Computed values

Q: What does r2SCAN+rVV10 give for tetragonal aluminium phosphate (space group I-4, no. 82)?
A: The total magnetic moment per atom is 0.0 μB/atom.

Q: What does r2SCAN+rVV10 give for tetragonal Ag2CuAsS4 (space group I-42m, no. 121)?
A: The total magnetic moment per atom is 0.0 μB/atom.

Q: What does r2SCAN meta-GGA give for Mn3Pt (space group P-4m2)?
A: The total magnetic moment per atom is 0.0 μB/atom.

Q: What does r2SCAN+rVV10 give for orthorhombic Mg4BAsSe4 (space group Pca21, no. 29)?
A: The total magnetic moment per atom is 0.0 μB/atom.

Q: What does r2SCAN+rVV10 give for Si2Se3 (space group P-3)?
A: The total magnetic moment per atom is 0.0 μB/atom.

Q: What does r2SCAN meta-GGA give for cubic TiW2Fe (space group Fm-3m, no. 225)?
A: The total magnetic moment per atom is 0.3 μB/atom.

Q: What does r2SCAN meta-GGA give for tetragonal NbVFeAl5 (space group I4mm, no. 107) (remark: the magnetic order is undecided)?
A: The total magnetic moment per atom is 0.4 μB/atom.

Q: What does r2SCAN+rVV10 give for orthorhombic arsenic trifluoride (space group Ama2, no. 40)?
A: The total magnetic moment per atom is 0.0 μB/atom.